DFT results

formula, symmetry, functional, remark, alloy formation enthalpy from the Cmc21 parent compounds LiGe2N3 and NaGe2N3 [meV/atom]
Na3LiGe8N12, "Cm, monoclinic", PBEsol0, doubtful: it includes the strain energy of another functional's geometry, 10.56